Computed values

With HSE06, we obtain for an O vacancy with added 2 F near the interface of amorphous La2O3 on amorphous SiO2 (1.8 Å into the amorphous La2O3 from interface 1) (remark: one site in one model; includes a wider rearrangement of the stack; not checked against measurements) a F binding energy, positive when bound, referenced to 2 separate F_i 5.2 Å into a-La2O3, EF at the CBM of a-La2O3 of -0.65 eV.